Calculated properties

Calculations on the (20-23) surface of HfZr [P-6m2] with LDA yield a surface energy of 1.99 J/m2.
Calculations on the (11-1) monoclinic Pt2Ca2Ge surface [No. 15] with LDA yield a surface energy of 1.06 J/m2.
Calculations on the (001) orthorhombic FeNdO3 surface [No. 62] with r2SCAN+U+rVV10 yield a surface energy of 1.66 J/m2.
With r2SCAN, we obtain for the (112) tetragonal CdPd3 surface [No. 139] a surface energy of 1.29 J/m2.
With r2SCAN, we obtain for the (10-10) surface of Ti3Se3S [P63/m] a surface energy of 0.81 J/m2.
Calculations on the (120) orthorhombic NiHf4Ge4 surface [No. 62] (no spin) with PBEsol yield a surface energy of 1.74 J/m2.
With r2SCAN, we obtain for the (111) tetragonal Ga2Nb3 surface [No. 127] a surface energy of 2.41 J/m2.
Calculations on the (100) cubic Ti3HfC4 surface [No. 221] with r2SCAN yield a surface energy of 1.75 J/m2.
Calculations on the (111) surface of Zr3Ga2 [P4/mbm] with r2SCAN yield a surface energy of 1.88 J/m2.
With r2SCAN+rVV10, we obtain for the (20-1) surface of GeI2Cl [C2/m] a surface energy of 0.10 J/m2.
Calculations on the (010) surface of Hf15ZrC8N8 [P1] with r2SCAN yield a surface energy of 2.41 J/m2.
Calculations on the (111) cubic Nb3Sb2Te5 surface [No. 217] with r2SCAN (remark: may be polar) yield a surface energy of 0.90 J/m2.